amorphous SiO2 with 4.1 OH per 100 Å² of surface, reaction [C3H8Si]H* + RuO4 → [C3H8Si]ORuO2(OH)* at a full inhibitor layer of (dimethylamino)trimethylsilane (bound by SiMe3(NMe2) + H* → SiC3H9* + C2H7N; 2.8 per nm²), 1.45 nm² surface unit cell, gas-phase pressure of 10 Pa / transition-state theory on HSE06-D3(BJ)//r²SCAN+rVV10 (remark: not checked against measurements; an unconfirmed saddle; one patch of a glass that a learned potential made; the product can fall back, so it assumes a further step that takes 1 s; the slab has a lower form; with estimated vibrations) / lg(r_net / s⁻¹) per site, competing pathways excluded, T = 150 °C: -7.8 / lg(r_net / s⁻¹) per site, competing pathways excluded, T = 250 °C: -6.2 / lg(r_net / s⁻¹) per site, competing pathways excluded, T = 350 °C: -5.1